Calculated properties

A defect pair of oxygen replacing nitrogen and aluminum replacing silicon (ON–AlSi) in β-silicon nitride in P63/m, #176 (net charge 0, on the nitrogen lattice site with 3 N–Si bonds of 1.73 Å) was studied in r2SCAN, where its Q_N (Bader, single atom at r = 2.2 Å from the defect centre) equals -2.31 e, its average partial charge from Bader analysis of 2 nitrogen atoms 2.3 Å away from the defect center equals -2.32 e, its average partial charge from Bader analysis of 2 silicon atoms 2.3 Å away from the defect center equals 3.10 e, its Q_N (Bader, single atom at r = 2.8 Å from the defect centre) equals -2.31 e, its average partial charge from Bader analysis of 2 nitrogen atoms 3.0 Å away from the defect center equals -2.31 e and its average partial charge from Bader analysis of 2 silicon atoms 3.1 Å away from the defect center equals 3.09 e.